DFT results

monoclinic KEr(SO4)2 (potassium erbium double sulfate) (P21/c), (021) face, terminated by K (out of KS) over O, O, K, O, S (out of KS) and S, from the bulk band edges; HSE (remark: 4f levels left out); IP 8.15 eV
orthorhombic Pd3Se (Cmcm), (110) face, terminated by Pd over Se; r²SCAN; WF 4.86 eV
tetragonal MnTi2O4 (I41/a), (101) face, terminated by half a layer of Ti over Mn; r2SCAN+U; local magnetic moment of the topmost Ti atoms 1.14 Bohr magnetons; local magnetic moment of the topmost Mn atoms 4.02 Bohr magnetons
diamond cubic Si (Fd-3m), interstitial H next to interstitial H; r²SCAN; association energy (positive means attraction) for H_i (q = -1) + H_i (q = +1) -> (H_i-H_i) (q = 0) 1.89 eV
tetragonal BaRuRhGe2 (I-4m2), (101) face, terminated by half a layer of Ba over Ru; r²SCAN; WF 2.70 eV
tetragonal DyCr4Al8 (I4/mmm), (110) face, terminated by 2 Cr over 2 Al; r²SCAN; WF 4.09 eV
tetragonal ordered Cd0.5Zn0.5Se (P-4m2), vacancy on the Zn sublattice; r2SCAN+rVV10 with HSE06 band edges (remark: further charges may be stable); double acceptor level (2-/-) above E_v 0.86 eV; double acceptor level (2-/-) below E_c 0.98 eV
h-boron nitride (P63/mmc), pair made of C incorporated on the N sublattice and a vacancy on the B sublattice; PBE0 (remark: C_N–v_B(+1) can rearrange into a lower defect; C_N–v_B can rearrange into a lower defect); transition level (-/+) above E_v 3.11 eV